Simulation summary

[HSE06] Si dangling bond (backed by two Si and one Ge) with added F near the interface of HfO2/SiO2 on Si0.75Ge0.25(001) strained to Si, 0.5 Å into the Si0.75Ge0.25 from interface 1, the upper (001) face of Si0.75Ge0.25 against SiO2 (remark: one site in one model): total spin magnetic moment (q = 0) = 0.00 μ_B, F–Si bond length, the shortest bond of the F atom, in charge state 0 = 1.609 Å, IAO atomic charge of F for the defect in charge state 0 = -0.54 e
[HSE06] Pd interstitial impurity inside a free-standing trigonal-prismatic (2H) MoS2 monolayer (remark: the same atoms are lower as another defect; such sites, shapes and spins missed their lab check): total spin magnetization for charge state +2 = 0.0 μ_B, nearest-neighbour Pd–S distance in charge state +2 = 2.27 Å, atomic charge of Pd by Bader partitioning, total charge +2 = 0.02 e, total spin magnetization for charge state +1 = 1 μ_B, nearest-neighbour Pd–S distance in charge state +1 = 2.26 Å, atomic charge of Pd by Bader partitioning, total charge +1 = 0.04 e